Computed values

Zr₃C₂N (101̄0) surface (space group P3̄1m), 4.9 Å film by r2SCAN → work function 3.21 eV
MnFeNi (space group P3m1), neutral antisite Mn on the Fe sublattice, 27-atom cell, from the pure elements by MACE-MPA-0 (machine-learned potential) → formation energy -0.19 eV
4H-Ge, substitutional In atom (site 1 of 2), 12.5% In by r2SCAN → lattice constant a 4.024 Å, lattice constant c 13.75 Å, mean distance from the doped site to its 4 nearest neighbours 2.640 Å, change in volume per atom 5.710 %
GaAl4Sb5 (space group Imm2), (100) surface, 4.4 Å film by PBE → electron affinity 3.49 eV
ordered Ga₀.₅Al₀.₅Sb₀.₅As₀.₅ (space group Cm) by r2SCAN → mean electron effective mass 0.15 electron masses
lautite (CuAsS) (space group Pnma), (010) surface, 5.6 Å film by RPBE → calculated smallest direct gap 1.010 eV
SnSSe (space group P3m1), 2D sheet, 5 layers by PBE+D3(BJ) (remark: doubtful) → electron affinity 5.56 eV
SrSi₂ (112̄0) surface (space group P3̄m1), 4.0 Å film by PBE (remark: doubtful: it includes the strain energy of another functional's geometry) → surface energy 0.69 J/m²
ordered InP₀.₂As₀.₈ (space group I4̄) by PET-OMat-S (machine-learned potential) → volume 29.0 Å³ per atom
WGe₂ (space group I4/mmm), Sn at the Ge position, 1 in 18 by r2SCAN → density of states within about 0.4 eV of the Fermi level 0.228 states/eV per atom
WVN₂ (space group P3̄m1) by WC → density of states within about 0.2 eV of the Fermi level 0.500 states/eV per atom, mean Fermi velocity 4.890 10⁵ m/s
MgTe (space group Fm-3m), (001) surface, 14.9 Å film by HSEsol → calculated band gap 1.09 eV [lab value: bulk MgTe (zincblende, F-43m): band gap = 3.4 eV (direct, low temperature)]
ordered Sc₀.₈In₀.₂N (space group R3̄m), C at the N position (site 2 of 3), 20% C by LDA → calculated gap between filled and empty levels 0.000 eV
ordered W₀.₇₅Mo₀.₂₅S₂ (space group P6̄m2), Ta at the W position (site 1 of 2), 16.7% Ta by PBE (remark: doubtful) → net spin moment of the cell 0.066 μB, largest spin moment on one atom 0.062 μB
diamond cubic Si (space group Fd-3m), Ge substituting for Si, 1 in 54 by AM05 (remark: doubtful: it includes the strain energy of another functional's geometry) → substitution energy 0.06 eV
BiCuSeO (100) surface (space group P4/nmm), 3.9 Å film by HSE06 → calculated smallest direct gap 1.391 eV
CoNiCu (space group Imm2), (100) surface, 6.2 Å film by PBEsol → mean distance to the nearest neighbour 2.377 Å, distance between the film's outermost nuclei 4.958 Å, shortest distance between two atoms 2.298 Å
ordered ZnSn₀.₅Si₀.₅N₂ (space group Pc) by PBEsol → formation energy -0.46 eV per atom
Sb₂SSeTe (space group R3m), Sn at the Sb position (3-fold site), 1 in 14 by PBE+D3(BJ) → substitution energy -0.17 eV
ordered Sc₀.₅In₀.₁₂₅Al₀.₁₂₅Ga₀.₂₅N (space group P2/m) by PBEsol (remark: doubtful) → static dielectric constant 71.7
Fe, slab cut parallel to the (110) plane, about 8 Å thick, with Ni for the outermost Fe by PBE → density of states within about 0.2 eV of the Fermi level 0.959 states/eV per atom, spin polarisation near the Fermi level -59.47 %, largest spin moment on one atom 2.570 μB
Mo3Ir (space group Pm-3n), Pt substituting for Ir, 25% Pt by revPBE → density of states within about 0.4 eV of the Fermi level 1.085 states/eV per atom
PtSeTe (space group P3m1) by PBEsol → volume 21.9 Å³ per atom
ordered Sn₀.₈Ge₀.₂Se₀.₂Te₀.₈ (112̄0) surface (space group R3m), 4.3 Å film by WC (remark: doubtful: it includes the strain energy of another functional's geometry) → surface energy 0.31 J/m²
ordered W₀.₅Mo₀.₅STe (space group Cm) by PET-OMAD-S+D3(BJ) (machine-learned potential) → shear modulus (Hill average) 51.37 GPa, Young's modulus (Hill average) 129.2 GPa, Poisson's ratio (Hill average) 0.258
HfC (space group P6₃mc), neutral Hf vacancy (site 1 of 2), 32-atom cell, C-rich by vdW-DF (remark: doubtful: it includes the strain energy of another functional's geometry) → formation energy 7.06 eV
HfZrTi2O8 (space group P1) by MACE-MPA-0 (machine-learned potential) → volume 11.2 Å³ per atom
NbReS₄, 2D sheet by SCAN → electron affinity 4.51 eV
Te₂GeO₆ (010) surface (space group P2₁/c), 13.8 Å film by PBEsol → ionization potential 6.78 eV
CdZn₂TeSe₂ (space group P3m1) by PBE → density 5.295 g/cm³, mean distance to the nearest neighbour 2.565 Å, lattice constant a 4.273 Å, lattice constant c 10.49 Å, mean distance from Se to its 4 nearest neighbours 2.606 Å, mean distance from Te to its 4 nearest neighbours 2.647 Å
nickeline (NiAs) by PBEsol → density of states within about 0.2 eV of the Fermi level 0.604 states/eV per atom
Nb₃VN₄ (112̄0) surface (space group P6̄m2), 4.4 Å film by PBE (remark: doubtful: it includes the strain energy of another functional's geometry) → surface energy 2.59 J/m²